Calculated properties

Crystal	Symmetry	Case	Theory	Remark	Surface energy γ [J/m²]
Sr11P6O2	Ibam	(100) surface	r²SCAN	-	0.59
AlCa₂Cu₂(3 1 0) slab	Immm, #71	-	r²SCAN	-	0.90
BBiGeO₅(10-11) slab	P3₁, #144	-	r²SCAN	-	0.65
AlBaPd₄Si₂(0 0 1) slab	P4/mmm, #123	-	r²SCAN	-	0.88
Ir₄VZn₃(0 1 0) slab	Pmmn, #59	-	r²SCAN	-	2.15
CuInP₄Si₂(1 0 2) slab	I-42m, #121	-	r2SCAN+rVV10	-	0.98
Pd3Cu21Ag2Au10	C2/m	(001) surface	r²SCAN	-	0.84
In₂ScSe₆Tl₃(0001) slab	P-3m1, #164	-	r2SCAN+rVV10	-	0.34
Ba₃GeNiO₄Sc(0 0 1) slab	P4/nmm, #129	spin polarisation off	r2SCAN+rVV10	-	0.61
Cs13LiMgGe16	P21/c	(100) surface	r²SCAN	may be polar	0.32
TaNb11Si11B	P1	(230) surface	r²SCAN	-	1.51
TiF4	I41/a	(121) surface	r2SCAN+U+rVV10	-	0.36
Al₄CoSr(11-20) slab	P6/mmm, #191	spin polarisation off	r²SCAN	perhaps lowered by a distortion	0.93
rock-salt zinc oxide(3 1 1) slab	-	-	r²SCAN	-	1.18
Y2(CN2)3	C2/m	(100) surface	r²SCAN	-	0.47
CuS₂Sc(11-20) slab	P3m1, #156	-	r²SCAN	-	0.73
Pd7PtIn2Al2	Pm	(013) surface	r²SCAN	-	1.37
GaLa₃Mg₃Ni₂(10-11) slab	P-62m, #189	spin polarisation off	GGA-PBEsol	-	1.01
Al₂Cr₄O₉(01-11) slab	P321, #150	-	r²SCAN	may be polar	2.10
RbLaSiO4	Pnma	(111) surface	r²SCAN	-	0.77
magnesium sulfide(0 0 1) slab	Cm, #8	-	r²SCAN	may be polar	0.56
Ti3B16O6N16	P-3	(0001) surface	r²SCAN	-	0.06
tantalum monosulfide(1 1 2) slab	I4₁md, #109	-	r2SCAN+rVV10	-	1.22
AgZn2GaO4	I-42m	(110) surface	r²SCAN	-	1.10
Lu₄Pd₃(0 0 1) slab	I4/mmm, #139	-	r²SCAN	-	1.04
Li3Zn4NbS8	P-4	(110) surface	r²SCAN	-	0.67
ScInAl2O6	P21/m	(100) surface	r²SCAN	-	0.57
Ag2ZnSiS4	Pc	(032) surface	r²SCAN	perhaps lowered by a distortion	0.36
Cs₂SnTe₃(1 1 0) slab	P-1, #2	-	r²SCAN	-	0.10
Al₂CaNaPd₈(1 0 1) slab	P4/nmm, #129	-	r²SCAN	-	1.28
silver tellurite(1 0 0) slab	P2₁/c, #14	-	r²SCAN	-	0.27
SrAl2O4	P21	(110) surface	r²SCAN	-	1.48